| Crystal | Space group | Case | Theory | Result |
|---|---|---|---|---|
| InAl7N8 | Cm, monoclinic | substitutional platinum on the aluminum site (PtAl), ordered alloy, Wyckoff position 2a, coordinated by 4 N at an average distance of 1.91 Å | r²SCAN | dNN(Pt–N) at q = +2 2.00 Å; platinum displacement from the lattice site in the +2 charge state 0.01 Å; dNN(Pt–N) at q = +1 2.03 Å; platinum displacement from the lattice site in the +1 charge state 0.02 Å; dNN(Pt–N) at q = 0 2.13 Å; platinum displacement from the lattice site in the 0 charge state 0.08 Å |
| GaAl7N8 | Cm | Pt on Ga's site, an ordered alloy | r²SCAN | dNN(Pt–N) at q = +3 1.94 Å; platinum displacement from the lattice site in the +3 charge state 0.13 Å; dNN(Pt–N) at q = +2 1.99 Å; platinum displacement from the lattice site in the +2 charge state 0.16 Å; dNN(Pt–N) at q = +1 2.04 Å; platinum displacement from the lattice site in the +1 charge state 0.10 Å |